Computed values

| crystal | case | theory | remark | log10 of the Eyring rate per bond in s⁻¹ (80 °C, 1 mol/L of etchant) |
|---|---|---|---|---|
| the aqueous cleavage of the Si-Si bond of SiF3-SiF3 (a cluster model of silicon) by HF2⁻ | 3 further explicit waters, etchant at 1 mol/L, associative path | r2SCAN-D4/SMD//B3LYP-D4 | this method missed its lab check; the change with temperature is unreliable | 5.4 |